Calculated properties

SevenNet-l3i5 (machine-learned potential) run on Y-Co compound YCo [Cmcm, no. 63], at the lattice parameters of YGe (remark: without LO-TO splitting) finished: highest Γ-point phonon frequency = 196 cm⁻¹